DFT results

InGaZnO4 in a low-density amorphous state at 5.53 g/cm³, O atom (bonded to 1 In, 1 Ga and 2 Zn; 3.10 Å from the defect) at interstitial H (charge -1; as a hydroxyl; nearest metals Ga at 2.4 Å, Zn at 2.5 Å, In at 3.1 Å, Ga at 3.4 Å and Zn at 3.6 Å); LAK on r²SCAN geometries (remark: such values missed their lab check; a learned potential made the glass; metals trap two of the electrons, and in HSE06 such forms are almost never as stable as charge +1; includes a lasting rearrangement of the glass); oxygen-17 quadrupolar coupling C_Q: 3.78 MHz